DFT results

Task: estimate the MACE-MPA-0 (machine-learned potential) result for Ge3Si3N8 [R3, #146] (uniaxial ε_[0001] = +1.5%, ε_⊥ = 0).
Answer: strain energy E_s 3.135 meV atom⁻¹ and uniaxial tensile stress (negative in compression) 6.129 GPa

Q: What does DFT-PBEsol give for hcp Zn [P63/mmc] (+2.25% biaxial strain in the (11-20) plane) (remark: doubtful)?
A: The strain energy E_s is 7.365 meV atom⁻¹.

Task: estimate the DFT-PBEsol result for W7Mo [P-4m2] (+2% uniaxial strain along [110]).
Answer: strain energy E_s 6.135 meV atom⁻¹ and uniaxial tensile stress (negative in compression) 5.994 GPa

Task: estimate the DFT-PBE result for an atomically thin sheet of Bi2Br3I3 (uniaxially strained in-plane by +2.4%, normal to a shortest lattice vector).
Answer: strain energy E_s 0.966 meV atom⁻¹ and uniaxial membrane stress (negative in compression) 0.215 N/m

Q: What does GFN1-xTB (tight binding) give for AlGaAs2 [P-4m2] (-1.6% biaxial strain in the (001) plane)?
A: The strain energy E_s is 3.034 meV atom⁻¹ and the mean biaxial stress (tension positive) is -1.361 GPa.

Task: estimate the PET-MAD-S 1.6 (machine-learned potential) result for cuprite Cu2O (uniaxial strain ε = +1.5% along [111]).
Answer: strain energy E_s 0.231 meV atom⁻¹ and uniaxial tensile stress (negative in compression) 0.344 GPa

Task: estimate the DFT-PBEsol result for Al3As2Sb [P3m1] (+0.75% uniaxial strain along [1-100]).
Answer: strain energy E_s 0.392 meV atom⁻¹ and uniaxial tensile stress (negative in compression) 0.697 GPa

Q: What does PET-MAD-S 1.6 (machine-learned potential) give for a sheet of BiSbTe3 (-1% biaxial strain in its plane)?
A: The strain energy E_s is 1.168 meV atom⁻¹ and the mean normal membrane stress (tension positive) is -0.592 N/m.

Task: estimate the SevenNet-l3i5+D3(BJ) (machine-learned potential) result for HfTiO4 [P21/m, #11] (uniaxial ε_[010] = +3.6%, ε_⊥ = 0).
Answer: strain energy E_s 9.130 meV atom⁻¹ and uniaxial tensile stress (negative in compression) 7.116 GPa

Q: What does DFT (LDA) give for Cs2Zn3ZrF12 [R-3m, #166] (+3.6% (0001) biaxial strain, out-of-plane dimension fixed)?
A: The strain energy E_s is 15.51 meV atom⁻¹ and the mean biaxial stress (tension positive) is 4.083 GPa.

Task: estimate the GFN1-xTB (tight binding) result for CoNi2Si6 [P-3m1, #164] (+0.5% isotropic strain within the (0001) plane).
Answer: strain energy E_s 0.509 meV atom⁻¹ and mean biaxial stress (tension positive) 0.939 GPa

Task: estimate the PET-OMAD-S (machine-learned potential) result for δ-MoN [P63mc, #186] (+1% isotropic strain within the (0001) plane).
Answer: strain energy E_s 3.159 meV atom⁻¹ and mean biaxial stress (tension positive) 5.109 GPa